## Ni4IrPd in P4/mmm
r2SCAN results
avg. Im ε_inter for λ from 800 to 2500 nm: 58

## Hf₄ZnGa₁₀Al in P4mm, tetragonal
r2SCAN results
avg. Im ε_inter for λ from 800 to 2500 nm: 29

## NbIrGa in P-62m, hexagonal
r2SCAN results
avg. Im ε_inter for λ from 800 to 2500 nm: 20

## BaAgGaSn₂ in I-4m2, tetragonal
r2SCAN results
avg. Im ε_inter for λ from 800 to 2500 nm: 31

## Zr10In3Bi3 in P-62m
r2SCAN results
avg. Im ε_inter for λ from 800 to 2500 nm: 29

## La₂CdIn₅ in I4/mmm, tetragonal
r2SCAN results
avg. Im ε_inter for λ from 800 to 2500 nm: 47

## ZrRhGa in Pnma, orthorhombic
r2SCAN results
avg. Im ε_inter for λ from 800 to 2500 nm: 35

## Ag₅As in Cmmm, orthorhombic
r2SCAN results
avg. Im ε_inter for λ from 800 to 2500 nm: 36

## La2YMgO in P4/mmm
r2SCAN+rVV10 results
avg. Im ε_inter for λ from 800 to 2500 nm: 24

## Y₃RhGa₃Sn₂ in P-62m, hexagonal
r2SCAN results
avg. Im ε_inter for λ from 800 to 2500 nm: 18

## CuPdRh₂O₆ in Cmmm, orthorhombic
r2SCAN+U results
avg. Im ε_inter for λ from 800 to 2500 nm: 11

## LaNi₆Si₄ in P-6m2, hexagonal
r2SCAN results
avg. Im ε_inter for λ from 800 to 2500 nm: 33